DFT results

ZrSnSe4 (zirconium tin selenide) (Imm2); the RPA on the rivals' mixture (on r2SCAN's orbitals); energy above the mixture of competing phases (RPA): 41 meV atom⁻¹